Formula, Symmetry, Case, Theory, Remark, Result
Au2CuSbS4, I-42m, on the lattice of Ag2CuSbS4, r2SCAN+SOC, -, DOS within ~0.2 eV of E_F 0.320 states/eV per atom
NbPd2, Immm, -, TM, -, DOS within ~0.2 eV of E_F 0.622 states/eV per atom; mean Fermi velocity ⟨v_F⟩ 5.468 10⁵ m/s
HfCu3S4, P-43m, -, DFT (r2SCAN), "doubtful: the average over energy may be far from the value at the Fermi level itself, and can even change the other way", DOS within ~0.2 eV of E_F 1.012 states/eV per atom
CuAgSr₂, "R3m, rhombohedral", -, DFT-LDA, -, DOS within ~0.2 eV of E_F 0.601 states/eV per atom
Pt₄SiGe₃, "Pmm2, orthorhombic", -, DFT (PBEsol), -, DOS within ~0.2 eV of E_F 0.828 states/eV per atom
AgNiTi, "I4mm, tetragonal", -, DFT (r2SCAN), -, DOS within ~0.2 eV of E_F 0.388 states/eV per atom; mean Fermi velocity ⟨v_F⟩ 4.100 10⁵ m/s
W₅Mo₄, "P-3m1, trigonal", -, DFT (r2SCAN), -, DOS within ~0.2 eV of E_F 0.481 states/eV per atom
Sn₃MgS₂Se₂, "R3m, rhombohedral", -, DFT (r2SCAN), -, DOS within ~0.2 eV of E_F 0.024 states/eV per atom
Mo₂NbTa, "F-43m, cubic", -, HSEsol+SOC, -, DOS within ~0.2 eV of E_F 0.649 states/eV per atom; mean Fermi velocity ⟨v_F⟩ 7.030 10⁵ m/s
PdPt₄La, "P-6m2, hexagonal", -, optB88-vdW, -, DOS within ~0.2 eV of E_F 0.759 states/eV per atom
InGaNBi, "P3m1, trigonal", -, hybrid DFT (HSE06), -, DOS within ~0.2 eV of E_F 0.175 states/eV per atom; G_VRH 14.49 GPa; isotropic Young's modulus in the Voigt–Reuss–Hill (VRH) scheme 38.33 GPa; C11 104.8 GPa; C12 36.29 GPa; C13 5.46 GPa
Ba2Sb, Fm-3m, on the lattice of Ba2As, DFT-LDA, -, DOS within ~0.2 eV of E_F 0.936 states/eV per atom; mean Fermi velocity ⟨v_F⟩ 3.087 10⁵ m/s
ScPdPtSn, F-43m, -, DFT (PBEsol), -, DOS within ~0.2 eV of E_F 0.475 states/eV per atom; mean Fermi velocity ⟨v_F⟩ 5.517 10⁵ m/s; G_VRH 28.03 GPa; isotropic Young's modulus in the Voigt–Reuss–Hill (VRH) scheme 79.27 GPa; C11 161.7 GPa; C12 149.0 GPa
Ge₃S₃Se₂Te, "P3m1, trigonal", -, rVV10, -, DOS within ~0.2 eV of E_F 0.321 states/eV per atom
WTa₅, "P4/mmm, tetragonal", -, WC, -, DOS within ~0.2 eV of E_F 1.160 states/eV per atom
Sn₂Ag₂LaSr, "P-3m1, trigonal", -, r2SCAN+SOC, -, DOS within ~0.2 eV of E_F 0.539 states/eV per atom
InAgPtPd, "I4/mmm, tetragonal", -, AM05, -, DOS within ~0.2 eV of E_F 0.324 states/eV per atom
ZrY₂N₂, "R-3m, rhombohedral", -, r2SCAN+rVV10, -, DOS within ~0.2 eV of E_F 0.434 states/eV per atom
Pt₅MgP, "P4/mmm, tetragonal", -, r2SCAN+rVV10, -, DOS within ~0.2 eV of E_F 0.404 states/eV per atom
Hg₃AuCa, "I4mm, tetragonal", on the lattice of CaAuZn3, r2SCAN+D3(BJ)-ATM, -, DOS within ~0.2 eV of E_F 0.379 states/eV per atom
Al₂IrW₃Ta₂, "P4mm, tetragonal", -, DFT (r2SCAN), -, DOS within ~0.2 eV of E_F 0.579 states/eV per atom
BiZrSc, "I4/mmm, tetragonal", -, TM, -, DOS within ~0.2 eV of E_F 1.008 states/eV per atom
Al₄N₃As, "R-3m, rhombohedral", -, DFT (PBEsol), -, DOS within ~0.2 eV of E_F 0.142 states/eV per atom
Nb2Mo3, R-3m, -, r2SCAN+D3(BJ), -, DOS within ~0.2 eV of E_F 0.533 states/eV per atom
Hf2Pd, I4/mmm, -, LAK, -, DOS within ~0.2 eV of E_F 0.654 states/eV per atom; mean Fermi velocity ⟨v_F⟩ 4.681 10⁵ m/s
Ru₃HfN₄, "Pm-3m, cubic", -, r2SCAN+D3(BJ), -, DOS within ~0.2 eV of E_F 0.606 states/eV per atom; spin polarisation in the vicinity of the Fermi level -61.59 %; maximum site-projected spin moment 0.782 μB
Heusler InAg₂Sc, -, -, WC, -, DOS within ~0.2 eV of E_F 0.403 states/eV per atom; mean Fermi velocity ⟨v_F⟩ 6.161 10⁵ m/s
Zn₂Mg₂Ba, "C2/m, monoclinic", -, hybrid DFT (HSE06), -, DOS within ~0.2 eV of E_F 0.597 states/eV per atom
ZrGe, "Pnma, orthorhombic", -, WC, -, DOS within ~0.2 eV of E_F 0.250 states/eV per atom
Al₃CuLa₂CaGe₂, "Amm2, orthorhombic", -, DFT (r2SCAN), -, DOS within ~0.2 eV of E_F 0.431 states/eV per atom
AuLiBa₂As₂, "P-6m2, hexagonal", "+2% biaxial strain in the (10-10) plane, other dimensions held", vdW-DF3-opt2, -, DOS within ~0.2 eV of E_F 0.028 states/eV per atom
ZnIn, "Fd-3m, cubic", -, DFT-LDA, -, DOS within ~0.2 eV of E_F 0.367 states/eV per atom